Formula  Space group  Functional  Volume per atom [Å³/atom]
tetragonal Hf2HgN2  No. 99  DFT (PBEsol)  18.0
monoclinic RhCu  No. 8  DFT (PBE)  13.2